First-principles data

Crystal	Space group	Method	Result
Ga2ZnSiAs3P	Cm	r²SCAN	highest zone-centre vibration of the computed cell 443.9 cm⁻¹; energy of mixing from ZnGa2SiAs4 and ZnGa2SiP4 in the I-42m structure 3.722 meV/atom
Pb3STe2	P-3m1	LDA	highest zone-centre vibration of the computed cell 180.8 cm⁻¹
Ir2Nb2La	Fmmm	MACE-MPA-0 (machine-learned potential)	highest zone-centre vibration of the computed cell 231.5 cm⁻¹
Hf2PbBaO6	Cm	HISS	highest zone-centre vibration of the computed cell 656.0 cm⁻¹
Ba3ZnO4	Cmmm	MACE-MPA-0 (machine-learned potential)	highest zone-centre vibration of the computed cell 430.7 cm⁻¹
La2Ba2O2Se2S	C2/m	r²SCAN	highest zone-centre vibration of the computed cell 524.2 cm⁻¹; energy of mixing from Ba2La2O2S3 and Ba2La2O2Se3 in the C2/m structure -14.93 meV/atom
K4Ca4BiAs3	I4mm	r²SCAN	highest zone-centre vibration of the computed cell 250.7 cm⁻¹; energy of mixing from KCaAs and KCaBi in the P4/nmm structure 8.549 meV/atom
GaAs	P42/mnm	PET-OMAD-S (machine-learned potential)	highest zone-centre vibration of the computed cell 270.3 cm⁻¹